Relaxed structures from a DFT study of a Si vacancy near the interface of Al2O3 on Si(001)

They can include metastable forms and reference structures, such as a clean host or a free molecule. Learned potentials proposed many of the starting structures, and made any amorphous part.

A periodic cell (Al54H4O93Si103, charge -1, net moment 1 μB), relaxed in r2SCAN:
254
Lattice="10.8885 0 0 0 10.8885 0 0.0498 0.3116 31.9149" pbc="T T T"
O 4.101 7.105 0.083
Si 8.251 2.522 0.334
Si 5.192 5.953 0.54
Si 6.011 10.403 0.482
Si 2.768 3.185 0.561
Si 7.783 8.789 0.633
Si 10.724 0.471 0.676
Si 3.059 8.233 0.673
Si 0.331 4.993 0.76
Si 6.837 1.358 1.812
Si 1.509 1.644 1.832
Si 1.377 6.94 1.782
Si 6.935 6.957 1.841
Si 9.527 9.747 1.878
Si 4.151 4.402 1.971
Si 4.316 9.671 1.974
Si 0.104 3.325 2.807
Si 8.452 5.501 3.017
Si 5.57 2.917 3.136
Si 2.882 0.233 3.16
Si 0.056 8.347 3.151
Si 8.271 0.264 3.298
Si 2.784 5.762 3.292
Si 5.643 8.324 3.32
Si 9.676 1.821 4.373
Si 6.944 4.364 4.448
Si 4.185 1.614 4.544
Si 1.394 4.356 4.523
Si 9.535 7.003 4.504
Si 1.441 9.769 4.472
Si 4.18 7.074 4.633
Si 6.937 9.754 4.65
Si 0.09 0.334 5.768
Si 5.525 0.246 5.934
Si 2.774 2.969 5.869
Si 8.261 3.005 5.854
Si 5.546 5.649 5.884
Si 0.049 5.708 5.897
Si 2.781 8.446 5.917
Si 8.29 8.389 5.958
Si 1.436 1.593 7.244
Si 4.156 4.319 7.235
Si 9.653 9.833 7.211
Si 6.919 1.62 7.253
Si 9.601 4.333 7.27
Si 6.888 7.018 7.279
Si 1.433 7.056 7.264
Si 4.152 9.772 7.292
Si 2.78 0.232 8.638
Si 8.276 0.243 8.617
Si 0.066 2.946 8.622
Si 5.518 2.97 8.603
Si 2.81 5.679 8.614
Si 8.247 5.675 8.65
Si 5.519 8.385 8.636
Si 0.087 8.451 8.603
Si 4.161 1.596 9.962
Si 9.604 1.59 10.032
Si 1.44 4.312 9.97
Si 6.878 4.309 10.001
Si 4.167 7.016 10.015
Si 9.607 7.085 9.968
Si 1.427 9.758 10.028
Si 6.909 9.752 9.976
Si 5.55 0.251 11.306
Si 2.784 2.923 11.331
Si 0.072 5.698 11.303
Si 0.057 0.211 11.42
Si 8.199 2.932 11.387
Si 5.563 5.677 11.391
Si 2.787 8.368 11.368
Si 8.245 8.392 11.383
Si 4.214 9.756 12.628
Si 4.197 4.239 12.661
Si 9.567 4.365 12.655
Si 1.41 6.997 12.733
Si 6.853 1.55 12.793
Si 1.436 1.585 12.758
Si 6.934 7.027 12.806
Si 9.553 9.745 12.808
Si 2.883 0.167 14.027
Si 10.861 2.999 14.009
Si 2.843 5.574 13.97
Si 10.906 8.331 14.129
Si 5.551 8.473 14.062
Si 8.166 0.2 14.234
Si 5.476 2.916 14.15
Si 8.294 5.622 14.193
Si 4.179 7.015 15.23
Si 1.462 4.235 15.327
Si 1.477 9.717 15.336
Si 9.516 1.703 15.484
Si 6.866 4.232 15.534
Si 4.116 1.527 15.555
Si 9.621 6.991 15.647
Si 6.785 9.73 15.688
Si 0.48 0.642 16.37
Si 2.159 2.329 16.559
Si 5.709 5.941 16.629
Si 2.701 8.169 16.599
Si 0.535 5.84 16.723
Si 7.992 8.137 16.996
Si 5.598 0.463 17.093
Si 7.982 2.737 17.054
O 1.589 7.053 17.115
O 6.863 6.955 17.26
O 6.974 1.403 17.514
H 0.161 0.355 17.801
H 4.923 5.399 17.757
O 3.609 8.714 17.808
O 2.132 2.381 18.226
O 0.447 5.065 18.164
O 8.535 8.767 18.372
O 8.349 3.318 18.495
O 5.193 0.386 18.737
Al 1.581 0.848 19.265
Al 0.97 3.63 19.259
O 1.455 10.024 19.279
Al 7.013 0.856 19.426
Al 3.731 8.226 19.46
O 8.771 0.569 19.612
O 0.315 2.028 19.718
O 2.404 4.646 19.682
O 5.422 7.557 19.652
O 5.316 4.688 19.842
Al 1.115 6.043 19.756
O 7.897 5.543 19.897
Al 8.638 9.578 19.942
O 2.229 7.457 19.99
Al 6.234 6.084 20.108
O 10.667 7.213 20.096
Al 7.697 3.715 20.184
O 6.591 2.28 20.326
O 6.906 10.114 20.308
Al 4.402 0.207 20.432
Al 0.841 8.767 20.361
O 2.849 1.042 20.509
O 0.087 4.716 20.504
Al 3.836 4.395 20.628
Al 9.817 1.524 20.665
Al 9.145 6.523 20.742
O 4.268 9.39 20.682
O 10.153 9.599 20.823
Al 6.004 8.696 20.969
O 8.082 8.033 21.095
O 9.088 3.06 21.219
O 4.093 2.983 21.661
O 6.124 6.532 21.849
O 5.254 0.688 21.915
Al 2.666 1.952 22.033
O 10.55 0.858 22.099
Al 5.833 2.466 22.098
O 6.935 3.999 22.093
O 3.404 5.471 22.057
O 1.353 9.152 22.14
O 1.452 3.247 22.219
Al 10.505 4.324 22.163
O 9.086 5.605 22.29
Al 10.596 9.95 22.542
O 6.191 9.08 22.736
Al 4.67 6.402 22.809
O 7.373 1.614 22.936
Al 8.174 8.352 22.904
Al 6.669 10.879 22.915
Al 8.328 3.071 23.023
Al 2.167 4.641 23.026
O 0.711 5.59 23.068
Al 7.221 5.506 23.154
O 9.971 8.235 23.209
O 2.033 0.968 23.331
O 3.968 7.887 23.296
O 8.334 10.131 23.255
Al 2.409 8.686 23.432
O 10.075 3.088 23.514
Al 0.287 1.638 23.651
O 5.3 2.7 23.986
O 5.473 5.491 24.046
Al 10.874 6.928 23.998
O 7.625 7.09 24.024
Al 4.96 9.137 24.28
O 10.697 10.735 24.284
O 7.957 4.29 24.374
O 2.937 4.008 24.451
O 5.766 10.766 24.515
O 1.446 7.79 24.634
O 3.215 9.796 24.581
Al 4.698 4.143 24.768
Al 9.074 10.395 24.859
Al 2.15 0.365 25.071
Al 5.06 1.36 25.068
O 0.964 1.921 25.407
O 10.238 6.109 25.412
O 3.425 1.486 25.599
Al 8.859 5.033 25.657
Al 7.344 7.619 25.724
O 5.635 8.216 25.68
O 8.507 8.983 25.746
Al 2.245 3.063 25.919
O 8.536 0.563 26.168
Al 1.886 8.285 26.312
O 1.441 10.089 26.436
O 4.447 4.327 26.536
O 7.725 6.052 26.548
O 5.806 1.942 26.572
O 1.767 4.845 26.55
O 9.889 4.229 26.898
O 3.366 7.313 26.874
Al 0.262 5.632 27.023
Al 7.312 1.31 27.134
Al 3.256 5.549 27.202
O 0.665 7.425 27.285
Al 8.198 9.689 27.413
Al 5.091 8.023 27.451
O 2.787 2.732 27.64
Al 4.642 2.784 27.684
O 7.212 8.23 27.709
Al 0.403 10.793 27.721
O 7.948 2.64 28.034
Al 9.673 2.911 27.986
O 9.918 9.658 28.003
O 7.024 10.849 28.211
O 10.578 1.436 28.331
Al 7.559 6.545 28.287
O 5.614 6.5 28.35
O 4.637 9.378 28.376
Al 10.565 8.068 28.622
O 4.402 1.297 28.847
Al 2.66 1.55 28.926
O 5.539 3.722 28.932
O 0.467 5.315 28.92
O 9.299 6.907 28.873
O 1.769 10.915 28.924
O 3.24 5.198 29.028
Al 5.412 10.705 29.123
Al 7.216 3.509 29.417
O 7.894 5.11 29.365
Al 4.977 5.323 29.478
O 9.883 3.436 29.666
Al 1.759 4.476 29.759
Al 9.705 5.325 29.809
O 1.61 2.654 29.932
O 0.58 8.518 29.968
Al 10.817 1.985 30.15
Al 1.407 9.919 30.375
O 5.71 10.816 30.831
O 7.44 2.697 30.897
O 0.364 0.378 31.023
O 5.564 5.494 31.074
H 8.267 8.766 31.155
H 3.688 2.975 31.382
O 10.169 5.513 31.518
O 2.665 9.611 31.465
O 1.742 4.618 31.645
O 9.8 2.002 31.873

A periodic cell (Al54H4O93Si103), relaxed in r2SCAN:
254
Lattice="10.8885 0 0 0 10.8885 0 0.0498 0.3116 31.9149" pbc="T T T"
O 4.017 7.051 0.127
Si 8.445 2.661 0.336
O 0.912 4.165 0.45
O 9.227 4.1 0.486
Si 6.06 10.49 0.481
Si 5.13 5.912 0.551
Si 7.781 8.816 0.648
Si 10.728 0.428 0.705
Si 2.334 3.353 0.75
Si 2.962 8.128 0.79
Si 10.495 4.631 1.552
Si 6.966 1.494 1.798
Si 6.905 6.97 1.815
Si 1.531 1.508 1.939
Si 1.218 6.819 1.906
Si 9.534 9.728 1.926
Si 4.059 4.384 1.982
Si 4.342 9.64 1.966
Si 8.527 5.659 3.007
Si 5.578 2.946 3.124
Si 2.955 0.17 3.226
Si 0.186 2.987 3.226
Si 0.108 8.387 3.239
Si 8.274 0.26 3.322
Si 5.649 8.305 3.341
Si 2.76 5.743 3.369
Si 7.034 4.351 4.415
Si 4.251 1.602 4.572
Si 9.665 1.662 4.593
Si 9.609 7.044 4.591
Si 1.505 9.756 4.563
Si 1.498 4.29 4.687
Si 4.203 7.042 4.674
Si 6.955 9.73 4.671
Si 0.15 0.258 5.912
Si 8.269 2.993 5.922
Si 5.628 5.636 5.887
Si 5.566 0.225 5.972
Si 2.883 2.927 5.982
Si 0.094 5.678 5.965
Si 2.832 8.41 5.984
Si 8.313 8.386 6.013
Si 1.493 1.574 7.329
Si 6.941 1.601 7.312
Si 4.262 4.305 7.289
Si 9.629 4.318 7.326
Si 1.48 7.027 7.327
Si 6.922 7.006 7.321
Si 4.189 9.76 7.341
Si 9.693 9.78 7.304
Si 2.825 0.208 8.706
Si 8.315 0.229 8.668
Si 0.104 2.935 8.674
Si 5.571 2.952 8.677
Si 2.875 5.654 8.651
Si 8.281 5.666 8.698
Si 0.131 8.408 8.676
Si 5.553 8.373 8.678
Si 4.198 1.584 10.018
Si 1.487 4.3 10.007
Si 9.642 7.061 10.027
Si 6.943 9.74 10.017
Si 9.644 1.577 10.078
Si 6.926 4.297 10.056
Si 4.206 7.005 10.057
Si 1.466 9.738 10.083
Si 5.589 0.24 11.349
Si 0.118 5.682 11.344
Si 2.814 2.912 11.374
Si 8.245 2.922 11.433
Si 5.6 5.668 11.43
Si 2.825 8.351 11.414
Si 8.277 8.384 11.422
Si 0.093 0.198 11.462
Si 4.224 4.238 12.689
Si 9.609 4.357 12.692
Si 4.247 9.749 12.663
Si 6.89 1.544 12.828
Si 1.466 1.577 12.796
Si 1.442 6.99 12.775
Si 6.965 7.023 12.84
Si 9.582 9.74 12.842
Si 10.897 2.995 14.045
Si 2.878 5.573 14.006
Si 2.909 0.156 14.055
Si 5.581 8.469 14.093
Si 5.503 2.915 14.165
Si 8.329 5.625 14.218
Si 0.04 8.325 14.159
Si 8.203 0.198 14.267
Si 4.201 7.024 15.265
Si 1.493 4.241 15.356
Si 1.492 9.715 15.362
Si 9.545 1.71 15.515
Si 6.884 4.246 15.537
Si 4.143 1.529 15.562
Si 9.643 6.993 15.682
Si 6.819 9.726 15.708
Si 0.51 0.649 16.394
Si 2.19 2.333 16.567
Si 5.737 5.951 16.647
Si 2.709 8.172 16.624
Si 0.553 5.841 16.748
Si 7.992 2.761 17.045
Si 8.015 8.144 17.031
Si 5.625 0.461 17.076
O 1.612 7.046 17.17
O 6.887 6.958 17.309
O 6.996 1.414 17.512
H 0.205 0.381 17.834
H 4.945 5.401 17.766
O 3.605 8.751 17.828
O 2.149 2.387 18.239
O 0.443 5.066 18.195
O 8.548 8.782 18.416
O 8.312 3.356 18.495
O 5.219 0.393 18.72
Al 1.598 0.853 19.265
Al 1.036 3.629 19.25
O 1.463 10.03 19.308
Al 7.033 0.903 19.394
Al 3.722 8.265 19.475
O 8.792 0.621 19.622
O 2.472 4.671 19.628
O 5.422 7.605 19.644
Al 1.14 6.058 19.74
O 0.357 2.045 19.767
O 5.41 4.69 19.836
O 7.911 5.612 19.876
O 2.236 7.474 20.02
Al 8.651 9.656 19.95
Al 7.632 3.772 20.147
Al 6.249 6.145 20.063
O 10.672 7.223 20.105
O 6.581 2.294 20.325
O 6.908 10.186 20.323
Al 4.455 0.215 20.397
Al 0.838 8.782 20.377
O 2.904 1.046 20.475
O 0.222 4.694 20.55
Al 3.893 4.419 20.574
Al 9.825 1.586 20.68
Al 9.098 6.652 20.704
O 4.284 9.412 20.704
O 10.157 9.646 20.862
Al 6.024 8.74 20.965
O 8.055 8.12 21.096
O 9.059 3.133 21.185
O 4.129 3.025 21.621
O 6.119 6.568 21.827
O 5.215 0.72 21.936
Al 2.818 1.885 22.031
O 3.406 5.481 22.018
Al 5.841 2.483 22.067
O 6.918 4.037 22.083
Al 10.378 4.469 22.111
O 1.357 9.162 22.141
O 10.515 0.93 22.169
O 9.046 5.717 22.249
O 1.525 3.116 22.341
Al 10.639 10 22.581
O 6.219 9.122 22.746
Al 4.656 6.433 22.772
O 7.349 1.655 22.929
Al 8.174 8.441 22.905
Al 6.659 10.918 22.949
Al 8.31 3.103 22.994
Al 2.153 4.644 22.965
O 0.699 5.601 23.019
Al 7.203 5.561 23.115
O 9.958 8.257 23.204
O 2.109 0.909 23.297
O 3.972 7.925 23.279
O 8.351 10.199 23.34
Al 0.456 1.944 23.443
O 10.062 3.247 23.442
Al 2.392 8.68 23.43
Al 10.86 6.937 23.945
O 5.212 2.68 23.967
O 5.459 5.534 24.028
O 7.629 7.149 23.996
O 7.917 4.324 24.339
Al 4.927 9.153 24.293
O 10.848 10.611 24.344
O 2.925 4.112 24.444
O 5.682 10.789 24.512
O 1.435 7.743 24.605
Al 4.698 4.16 24.711
O 3.125 9.727 24.695
Al 9.167 10.49 24.911
Al 1.929 0.337 25.025
Al 4.919 1.353 25.054
O 0.917 2.059 25.256
O 10.247 6.058 25.363
Al 8.827 5.025 25.624
O 3.29 1.478 25.65
Al 7.339 7.676 25.662
O 5.646 8.261 25.688
Al 2.264 3.064 25.836
O 8.432 9.116 25.83
O 8.655 0.858 26.049
Al 1.923 8.348 26.235
O 5.738 1.895 26.535
O 4.442 4.25 26.49
O 7.701 6.098 26.459
O 1.384 10.102 26.491
O 1.818 4.809 26.638
O 3.393 7.36 26.788
O 9.782 4.207 26.933
Al 0.282 5.673 26.905
Al 7.275 1.262 27.011
Al 3.398 5.62 27.113
O 0.708 7.432 27.225
Al 5.09 8.034 27.447
Al 8.163 9.562 27.556
O 2.68 2.773 27.72
Al 4.633 2.75 27.673
Al 9.577 2.696 27.832
O 7.139 8.171 27.806
Al 0.382 10.671 27.826
O 7.85 2.526 28.055
O 9.875 9.566 28.071
O 7.011 10.807 28.112
O 5.519 6.401 28.227
Al 7.462 6.472 28.195
O 10.574 1.334 28.315
O 4.635 9.344 28.43
Al 10.592 7.97 28.596
O 0.466 5.204 28.748
O 9.318 6.778 28.679
O 4.359 1.249 28.774
Al 1.842 4.096 28.826
O 3.242 5.184 28.878
Al 2.63 1.424 28.955
O 5.476 3.664 28.962
O 1.768 10.793 28.988
Al 5.419 10.69 29.124
O 7.833 5.032 29.19
Al 9.643 5.093 29.253
Al 7.16 3.437 29.428
O 9.83 3.339 29.525
Al 4.915 5.291 29.474
O 1.557 2.604 29.848
O 0.538 8.435 29.972
Al 10.793 1.958 30.166
Al 1.356 9.822 30.459
O 5.772 10.916 30.805
O 0.361 0.336 31.039
O 7.509 2.9 30.992
O 5.547 5.545 31.032
H 8.29 8.805 31.168
H 3.083 3.442 31.367
O 2.564 9.525 31.59
O 9.837 1.969 31.842

A periodic cell (Al54H4O93Si103), relaxed in r2SCAN:
254
Lattice="10.8885 0 0 0 10.8885 0 0.0498 0.3116 31.9149" pbc="T T T"
O 4.012 7.049 0.148
Si 8.441 2.649 0.327
Si 2.791 3.201 0.475
Si 5.146 5.923 0.54
Si 6.039 10.478 0.459
O 9.196 4.093 0.628
Si 7.799 8.848 0.641
Si 10.746 0.479 0.662
Si 2.927 8.115 0.752
Si 6.967 1.473 1.782
Si 1.516 1.691 1.818
Si 6.854 7.05 1.811
Si 10.05 4.796 1.909
Si 1.169 6.737 1.862
Si 4.275 9.676 1.942
Si 9.561 9.758 1.899
Si 4.153 4.353 1.968
Si 5.614 2.925 3.137
Si 2.889 0.266 3.153
Si 0.17 3.057 3.213
Si 8.326 5.791 3.186
Si 0.098 8.369 3.198
Si 8.279 0.256 3.309
Si 2.748 5.678 3.302
Si 5.588 8.359 3.336
Si 6.972 4.325 4.5
Si 1.491 9.781 4.505
Si 4.23 1.609 4.555
Si 9.662 1.677 4.569
Si 4.159 7.034 4.623
Si 9.612 7.113 4.644
Si 1.485 4.31 4.695
Si 6.935 9.751 4.662
Si 0.137 0.262 5.887
Si 8.283 2.993 5.942
Si 5.571 5.656 5.902
Si 2.814 8.428 5.939
Si 5.547 0.241 5.963
Si 2.868 2.93 5.975
Si 0.088 5.701 5.977
Si 8.28 8.427 6.038
Si 1.48 1.573 7.316
Si 6.925 1.612 7.31
Si 4.225 4.316 7.299
Si 9.628 4.331 7.335
Si 6.897 7.017 7.322
Si 1.471 7.063 7.319
Si 4.177 9.76 7.32
Si 9.676 9.813 7.308
Si 2.815 0.209 8.691
Si 8.298 0.25 8.675
Si 0.102 2.939 8.671
Si 5.556 2.967 8.673
Si 2.852 5.677 8.652
Si 8.265 5.676 8.694
Si 0.115 8.43 8.672
Si 5.536 8.386 8.677
Si 4.186 1.588 10.007
Si 1.475 4.311 10.005
Si 9.629 7.074 10.019
Si 6.931 9.75 10.016
Si 9.634 1.592 10.079
Si 6.913 4.308 10.054
Si 4.194 7.017 10.058
Si 1.455 9.75 10.079
Si 5.577 0.25 11.345
Si 0.103 5.692 11.339
Si 2.808 2.92 11.366
Si 8.235 2.935 11.432
Si 5.591 5.679 11.428
Si 2.813 8.362 11.412
Si 8.268 8.395 11.419
Si 0.085 0.209 11.459
Si 4.22 4.242 12.685
Si 9.599 4.368 12.691
Si 4.239 9.757 12.66
Si 1.461 1.587 12.79
Si 6.882 1.552 12.823
Si 1.434 6.997 12.769
Si 6.959 7.032 12.838
Si 9.578 9.747 12.839
Si 10.892 3.004 14.039
Si 2.87 5.578 13.998
Si 2.904 0.166 14.052
Si 5.576 8.478 14.089
Si 5.498 2.922 14.165
Si 8.322 5.633 14.218
Si 0.037 8.331 14.157
Si 8.196 0.206 14.259
Si 4.197 7.028 15.254
Si 1.49 4.244 15.351
Si 1.49 9.723 15.358
Si 9.54 1.717 15.505
Si 6.88 4.25 15.536
Si 4.141 1.533 15.561
Si 9.644 6.998 15.677
Si 6.816 9.735 15.703
Si 0.499 0.652 16.389
Si 2.185 2.333 16.562
Si 5.732 5.957 16.643
Si 2.712 8.179 16.618
Si 0.555 5.844 16.747
Si 7.995 2.766 17.045
Si 8.017 8.151 17.021
Si 5.63 0.471 17.08
O 1.61 7.055 17.147
O 6.889 6.966 17.28
O 7.001 1.422 17.503
H 0.186 0.377 17.823
H 4.944 5.412 17.766
O 3.623 8.744 17.814
O 2.155 2.383 18.228
O 0.46 5.065 18.187
O 8.556 8.79 18.398
O 8.331 3.363 18.485
O 5.229 0.396 18.717
Al 1.615 0.85 19.271
Al 1.04 3.627 19.256
O 1.478 10.029 19.28
Al 7.045 0.902 19.402
Al 3.748 8.258 19.465
O 8.802 0.62 19.608
O 2.48 4.661 19.628
O 5.447 7.601 19.627
Al 1.158 6.053 19.748
O 0.367 2.037 19.758
O 5.408 4.696 19.83
O 7.927 5.609 19.872
Al 8.664 9.651 19.945
O 2.256 7.47 19.995
Al 6.264 6.138 20.069
O 10.689 7.22 20.092
Al 7.663 3.771 20.157
O 6.6 2.302 20.32
O 6.92 10.178 20.31
Al 4.473 0.211 20.405
Al 0.855 8.781 20.36
O 2.924 1.047 20.465
O 0.224 4.696 20.541
Al 3.901 4.414 20.582
Al 9.833 1.58 20.677
Al 9.121 6.642 20.709
O 4.304 9.406 20.693
O 10.178 9.645 20.838
Al 6.045 8.725 20.965
O 8.079 8.116 21.086
O 9.084 3.131 21.178
O 4.146 3.016 21.624
O 6.139 6.579 21.819
O 5.244 0.72 21.931
Al 2.821 1.889 22.025
O 3.418 5.475 22.017
Al 5.863 2.489 22.081
O 6.949 4.042 22.086
Al 10.412 4.459 22.119
O 1.374 9.148 22.116
O 10.514 0.919 22.157
O 1.53 3.12 22.328
O 9.072 5.709 22.251
Al 10.653 9.99 22.567
O 6.243 9.121 22.736
Al 4.677 6.422 22.767
O 7.386 1.651 22.91
Al 8.199 8.433 22.903
Al 6.692 10.914 22.935
Al 8.334 3.106 23.004
Al 2.182 4.628 22.987
O 0.725 5.589 23.024
Al 7.226 5.563 23.131
O 2.085 0.88 23.241
O 3.998 7.92 23.247
O 9.983 8.241 23.183
O 8.384 10.196 23.304
Al 0.465 1.92 23.438
O 10.082 3.233 23.44
Al 2.415 8.663 23.402
Al 10.884 6.928 23.948
O 5.294 2.704 23.967
O 5.494 5.531 24.014
O 7.649 7.155 24.005
Al 4.945 9.157 24.272
O 10.86 10.602 24.326
O 2.984 4.052 24.422
O 7.959 4.33 24.36
O 5.73 10.786 24.5
O 1.464 7.737 24.589
Al 4.739 4.169 24.735
O 3.155 9.714 24.651
Al 9.18 10.51 24.884
Al 1.973 0.321 24.981
Al 4.967 1.359 25.028
O 0.929 2.031 25.244
O 10.265 6.069 25.374
O 3.322 1.437 25.509
Al 8.834 5.08 25.647
Al 7.338 7.705 25.673
O 5.636 8.26 25.674
Al 2.277 3.037 25.842
O 8.444 9.144 25.792
O 8.669 0.878 26.028
Al 1.961 8.332 26.22
O 5.751 1.916 26.528
O 4.493 4.32 26.504
O 1.8 4.826 26.491
O 7.681 6.118 26.46
O 1.434 10.09 26.46
O 3.398 7.316 26.815
Al 0.348 5.681 26.915
Al 7.294 1.297 26.997
O 9.785 4.326 27.06
Al 3.296 5.546 27.133
O 0.738 7.444 27.215
Al 5.068 8.024 27.432
Al 8.194 9.606 27.516
O 2.804 2.693 27.573
Al 4.643 2.785 27.664
Al 9.628 2.721 27.828
O 7.173 8.218 27.753
Al 0.431 10.694 27.773
O 7.897 2.561 28.034
O 9.912 9.601 28.026
O 7.042 10.843 28.104
Al 7.473 6.526 28.195
O 10.603 1.348 28.29
O 5.585 6.472 28.296
O 4.648 9.361 28.401
O 9.321 6.822 28.619
Al 10.61 7.996 28.564
O 4.413 1.282 28.815
Al 2.669 1.515 28.875
O 3.26 5.195 28.922
O 0.528 5.322 28.865
O 5.513 3.697 28.951
O 1.8 10.859 28.955
Al 9.659 5.105 29.091
Al 5.432 10.712 29.089
O 7.86 5.068 29.18
Al 7.191 3.474 29.399
O 9.881 3.368 29.521
Al 4.954 5.318 29.456
Al 1.827 4.471 29.732
O 1.615 2.624 29.847
O 0.551 8.482 29.942
Al 10.853 1.964 30.091
Al 1.389 9.87 30.395
O 5.8 10.875 30.788
O 0.378 0.361 31.017
O 7.525 2.951 30.98
O 5.564 5.552 31.039
H 8.283 8.789 31.17
O 2.053 4.613 31.459
H 3.753 2.657 31.557
O 2.554 9.521 31.567
O 9.842 2.002 31.812
